According to MS2, Zr3Si5C8 (space group P-4) (+1% biaxial strain in the (100) plane) has an orientationally averaged effective hole mass (harmonic average) of 0.849 m0, a ΔE vs. the undeformed cell of 1.744 meV atom⁻¹ and a mean in-plane stress (negative in compression) of 2.337 GPa.